| compound | symmetry | functional | result |
|---|---|---|---|
| SnRhTa4 | I422 | MACE-MPA-0 (machine-learned potential) | shear modulus (Hill average) 43.07 GPa; Young's modulus (Hill average) 121.5 GPa; elastic constant C11 290.3 GPa; elastic constant C12 208.7 GPa; elastic constant C13 169.0 GPa; elastic constant C33 352.8 GPa |
| Ga2AlN2P | Imm2 | PET-MAD-S 1.6 (machine-learned potential) | shear modulus (Hill average) 81.50 GPa; Young's modulus (Hill average) 205.1 GPa; Poisson's ratio (Hill average) 0.259; Vickers hardness (empirical estimate) 12.31 GPa; longitudinal speed of sound in a polycrystal 7.406 km/s; transverse speed of sound in a polycrystal 4.227 km/s |